Calculated properties

| formula | symmetry | case | theory | remark | result |
|---|---|---|---|---|---|
| TiAu4Zn3 | P4/mmm | neutral antisite Au on the Ti sublattice (Au_Ti), 32-atom cell | r²SCAN | - | average DOS within approximately ±0.4 eV of the Fermi level 0.439 states/eV per atom |
| K6ZnCdH10 | I-42m | - | HSE06@PBE | - | computed bandgap 4.68 eV |
| Pd6Cu5Ge | Cmmm | (010) facet, 18.9 Å film | GGA-PBEsol | - | WF 4.99 eV |
| stannite Ag2CdGeSe4 | I-42m | Hg substituting for Ag, 1 in 8 | GGA-PBEsol | - | substitutional energy 0.30 eV |
| TaCo2Ni | R-3m | - | r²SCAN | - | average DOS within approximately ±0.4 eV of the Fermi level 0.753 states/eV per atom |
| BiAt | C2/m | Bi-site Se (Se_Bi) (3-fold site), 1 in 12 | r²SCAN+D3(BJ) | - | computed maximum bandgap in the neighbourhood of the Fermi energy 0.354 eV; computed energy separation between the highest filled and lowest empty states 0.000 eV |
| LiFeSn2O6 | C2/c | (001) surface, 5.5 Å film | GGA-PBEsol | not the ground state | E_vac − E_CBM 5.35 eV |
| CsH4MnO2F4 | C2/c | neutral F vacancy (site 2 of 2), 24-atom cell | GGA-PBEsol | - | average nearest-neighbor outward relaxation at the defect site 0.037 Å; displacement d_max of the most displaced host atom 1.107 Å |
| Pd6CuIn | P4/mmm | Pd-site Ag (Ag_Pd) (next to 2 Cu, 2 In and 8 Pd), 1 in 24 | GGA-PBEsol | - | average DOS within approximately ±0.4 eV of the Fermi level 0.843 states/eV per atom |
| MgZr3Rh4 | R-3m | - | GGA-PBEsol | without LO-TO splitting | ω_max(Γ) 275 cm^-1 |
| Ca2GaBi4 | I4/mmm | neutral Bi-site vacancy (V_Bi), 28-atom cell, from the pure elements | PET-MAD-S 1.6 (machine-learned potential) | - | E_form 0.72 eV |
| NbWTi2C4 | R-3m | neutral antisite W on the Nb sublattice (W_Nb), 32-atom cell | r²SCAN | - | average DOS within approximately ±0.4 eV of the Fermi level 0.333 states/eV per atom |
| Hg6SeTe5 | Pm | neutral Te-site vacancy (V_Te) (site 2 of 5), 24-atom cell | LDA | - | computed maximum bandgap in the neighbourhood of the Fermi energy 0.210 eV; computed energy separation between the highest filled and lowest empty states 0.210 eV |
| SrPd2Sb | Pnma | (100) facet, 11.6 Å film | TM | - | WF 4.16 eV |
| P4N6O | Pnnm | (010) facet, 6.9 Å film | GGA-PBEsol | - | VBM depth below vacuum 6.65 eV |
| VO | P4/nmm | neutral vanadium-site vacancy (v_V), 32-atom cell | r²SCAN | doubtful: the cells may be in different spin or electronic states, so their differences needn't come from the stated change | average DOS within approximately ±0.4 eV of the Fermi level 0.257 states/eV per atom |
| TiMoCN | P-3m1 | Ti-site Sn (Sn_Ti) (next to 6 N), 1 in 8 | r²SCAN | - | unit cell dimension a 2.929 Å; unit cell dimension c 11.19 Å; average of the 6 shortest interatomic distances from the doping site 2.324 Å; ΔV_atom/V_atom 2.374 % |
| SrCuAsF | P4/nmm | - | HSE06 | doubtful: it includes the strain energy of another functional's geometry | heat of formation -1.85 eV/atom |
| V2Pd3 | Cmcm | (001) facet, 4.3 Å film | MS-B86bl | - | average DOS within approximately ±0.2 eV of the Fermi level 1.110 states/eV per atom |
| La4YGa5 | P4/mmm | (110) facet, 10.3 Å film | AM05 | - | average DOS within approximately ±0.2 eV of the Fermi level 0.765 states/eV per atom |
| Mg2Ir3Zn3 | Amm2 | Ir-site Ag (Ag_Ir) (site 2 of 2), 1 in 9 | HSE06 | - | average DOS within approximately ±0.4 eV of the Fermi level 0.232 states/eV per atom |
| Pd3AsSe | C2/m | (100) facet, 15.3 Å film | r²SCAN | - | average DOS within approximately ±0.2 eV of the Fermi level 0.499 states/eV per atom |
| Rb2MoCl4Br2 | I4/mmm | - | HISS | - | total magnetic moment per atom 0.22 μB per atom |
| Ga2AlN2P | P63mc | - | WC | doubtful: it includes the strain energy of another functional's geometry | heat of formation -0.58 eV/atom |